{"compound": "Rb2LiIrBr6", "space_group": "P-3m1", "method": "r2SCAN", "lowest optical phonon at the zone centre (negative if imaginary) [cm⁻¹]": 25.93, "mean electronic relative permittivity": 3.281, "long-wavelength refractive index (mean over directions)": 1.811, "birefringence (extraordinary less ordinary index)": -0.011}